Simulation summary

r²SCAN gives Y2ScMg [P4mm] a volume of 28.5 Å³ per atom.
r²SCAN gives the cerium cobalt germanide CeCo9Ge4 [I4/mcm] a states at the Fermi level of 0.68 per eV per atom.
r²SCAN predicts that ZrRh<sub>5</sub>Si [P4/mmm] has a states at the Fermi level per eV per atom of its element (Zr 4d) of 0.44, a states at the Fermi level per eV per atom of its element (Rh 4d) of 0.66 and a states at the Fermi level per eV per atom of its element (Si 3p) of 0.22.
r²SCAN gives BaIr<sub>3</sub>Si<sub>2</sub> [P6/mmm] a states at Fermi level with spin-orbit coupling of 0.26 per eV per atom.
r²SCAN gives HfZr<sub>2</sub>Rh<sub>2</sub>CuAl<sub>3</sub> [Amm2] a bulk modulus of 154 GPa.
r²SCAN+U gives PbCo<sub>2</sub>F<sub>8</sub> [I-42m] a mean electron mass of 8.10 electron masses.
r²SCAN predicts that Mg3Pd5 [Cmmm] has a mean Bader charge (Mg) of 1.59 e and a mean Bader charge (Pd) of -0.96 e.
r²SCAN+rVV10 gives ThPuBr<sub>5</sub> [P2<sub>1</sub>/m] a mean Bader basin volume (Th) of 23.6 Å³, a mean Bader basin volume (Pu) of 23.4 Å³ and a mean Bader basin volume (Br) of 32.3 Å³.
r²SCAN predicts that Ca2RhGa6 [C2/m] has a volume of 18.7 Å³ per atom.
HSE06 gives AgMgSnSe<sub>4</sub> [Imma] a theoretical band gap of 0.00 eV.
r²SCAN gives Zr<sub>4</sub>MnPd [P4/mcc] a volume of 20.1 Å³ per atom.
r²SCAN predicts that La<sub>2</sub>Rh<sub>2</sub>Pd<sub>4</sub>B [P4/mmm] has a unscreened plasma energy of free electrons of 3.29 eV, a least unscreened plasma energy over polarisations of 2.43 eV, a lowest plasmon of 11.75 eV, a sunlight absorbed by an opaque piece of 51 %, a daylight through a 10 nm film of 16 % and a width of hyperbolic range of 0.00 eV.
r²SCAN gives Hf<sub>2</sub>Pd<sub>3</sub> [Cmcm] a unscreened plasma energy of free electrons of 4.10 eV, a least unscreened plasma energy over polarisations of 3.41 eV, a lowest plasmon of 11.66 eV, a sunlight absorbed by an opaque piece of 49 %, a daylight through a 10 nm film of 45 % and a width of hyperbolic range of 0.00 eV.
r²SCAN+rVV10 predicts that InMo<sub>3</sub>Se<sub>3</sub> [P6<sub>3</sub>/m] has an interband ε2 (0.5 eV) of 0.01, an interband ε2 (0.75 eV) of 0.03, an interband ε2 (1 eV) of 0.62, an interband ε2 (1.25 eV) of 0.87, an interband ε2 (1.5 eV) of 5.8 and an interband ε2 (2 eV) of 11.
r²SCAN gives Y3PdSn3 [C2/m] an elastic constant (C46) of 0.6 GPa.
r²SCAN predicts that La<sub>3</sub>Co [Cmcm] has a states at the Fermi level per eV per atom of its element (La 5d) of 1.08, a states at the Fermi level per eV per atom of its element (La 4f) of 0.12 and a states at the Fermi level per eV per atom of its element (Co 3d) of 0.68.
r²SCAN+U gives EuNiB<sub>3</sub>O<sub>7</sub> [Cmme] a states at the Fermi level per eV per atom of its element (Eu 5d) of 0.008, a states at the Fermi level per eV per atom of its element (Eu 4f) of 1.75, a states at the Fermi level per eV per atom of its element (Ni 3d) of 0.18, a states at the Fermi level per eV per atom of its element (B 2p) of 0.003 and a states at the Fermi level per eV per atom of its element (O 2p) of 0.088.
r²SCAN+rVV10 predicts that Ca<sub>6</sub>Br<sub>5</sub>Cl<sub>7</sub> [Amm2] has a hole mass (along c) of 1.8 m_e, a hole mass (along b) of 2.7 m_e and a hole mass (along a) of 3.2 m_e.
r²SCAN+rVV10 gives CrSbS<sub>4</sub> [C2/m] an electron mass (along b) of 0.92 m_e, an electron mass (at 2° from c) of 1.3 m_e and an electron mass (at 2° from the normal to the bc plane) of 10 m_e.
r²SCAN gives Hf<sub>3</sub>Rh<sub>4</sub>Zn [R-3m] a states at the Fermi level per eV per atom of its element (Hf 5d) of 0.58, a states at the Fermi level per eV per atom of its element (Rh 4d) of 0.77 and a states at the Fermi level per eV per atom of its element (Zn 3d) of 0.008.
r²SCAN predicts that Hf<sub>3</sub>RuIr<sub>2</sub> [Cmmm] has a sizes of spin moments (with spin-orbit coupling, Ru) of 0.16 μB and a net spin moment (with spin-orbit coupling) of 0.22 μB per formula unit.
r²SCAN+rVV10 predicts that ZnC [P-3m1] has an interband ε2 (0.5 eV) of 13, an interband ε2 (0.75 eV) of 18, an interband ε2 (1 eV) of 7.6, an interband ε2 (1.25 eV) of 5.9, an interband ε2 (1.5 eV) of 4.9 and an interband ε2 (2 eV) of 6.0.
r²SCAN gives Pd<sub>2</sub>Cu<sub>6</sub>Ge [C2/m] a mean Bader charge (Pd) of -0.27 e, a mean Bader charge (Cu) of 0.05 e and a mean Bader charge (Ge) of 0.25 e.
r²SCAN gives Cu<sub>2</sub>HfSeS<sub>2</sub> [C2/m] a mean Bader basin volume (Cu) of 13.6 Å³, a mean Bader basin volume (Hf) of 12.6 Å³, a mean Bader basin volume (Se) of 29.2 Å³ and a mean Bader basin volume (S) of 23.7 Å³.